Computed values

Li2AgGe [R-3m] by HSE06 + spin-orbit coupling => undoped carriers of each sign (300 K) 4.3e+21 per cm³, undoped carriers of each sign (600 K) 4.3e+21 per cm³, undoped carriers of each sign (900 K) 4.3e+21 per cm³